Computed values

strontium lutetium tungsten oxide (Sr2LuWO6) in C2/m, +6.75% [100]/[010] shear strain by HSE06 -> theoretical VBM–CBM gap 0.00 eV